Simulation summary

Within r2SCAN meta-GGA, WFe<sub>3</sub>Co<sub>2</sub>Al<sub>4</sub> [R-3m] is found to have a ΔH<sub>f</sub> of -0.3 eV/atom. Within r2SCAN meta-GGA, Cs<sub>2</sub>FeVO<sub>5</sub> [P2<sub>1</sub>] is found to have a ΔH<sub>f</sub> of -2.2 eV/atom. Within r2SCAN meta-GGA, LiSr2BrO6 [Fm-3m] is found to have a ΔH<sub>f</sub> of -1.6 eV/atom. IrZnGe [Pnma] was studied in r2SCAN meta-GGA, where its ΔH<sub>f</sub> equals -0.2 eV/atom. Within r2SCAN+rVV10, Li<sub>3</sub>YBi<sub>2</sub> [P-3m1] is found to have a ΔH<sub>f</sub> of -0.8 eV/atom. TiRuAs [P-62m] was studied in r2SCAN meta-GGA, where its ΔH<sub>f</sub> equals -0.8 eV/atom. Within r2SCAN+U, Ag<sub>3</sub>Ni<sub>2</sub>F<sub>7</sub> [Amm2] is found to have a ΔH<sub>f</sub> of -1.7 eV/atom. CoRhAs [Pnma] was studied in GGA-PBE, where its ΔH<sub>f</sub> equals -0.3 eV/atom. Within r2SCAN meta-GGA, VO<sub>2</sub> [Pbcn] is found to have a ΔH<sub>f</sub> of -2.6 eV/atom. As measured, V2O4 (P21/c) has a formation enthalpy of -344 kcal/mol, or -2.49 eV/atom (298 K). CrUS<sub>3</sub> [Pnma] was studied in r2SCAN meta-GGA, where its ΔH<sub>f</sub> equals -1.5 eV/atom. LaWO<sub>3</sub>N [Cc] was studied in r2SCAN+rVV10, where its ΔH<sub>f</sub> equals -2.6 eV/atom. YbNiH<sub>5</sub> [Immm] was studied in r2SCAN meta-GGA, where its ΔH<sub>f</sub> equals -0.4 eV/atom. Within r2SCAN meta-GGA, GdPtIn [Pnma] is found to have a ΔH<sub>f</sub> of -1.1 eV/atom. Ba<sub>2</sub>PdO<sub>2</sub>F<sub>2</sub> [I4/mmm] was studied in GGA-PBE, where its ΔH<sub>f</sub> equals -2.5 eV/atom. CsZn₄SbP₂ [R-3m] was studied in r2SCAN meta-GGA, where its ΔH<sub>f</sub> equals -0.3 eV/atom. KNbSn<sub>3</sub> [Pm-3m] was studied in r2SCAN meta-GGA, where its ΔH<sub>f</sub> equals 0.0 eV/atom.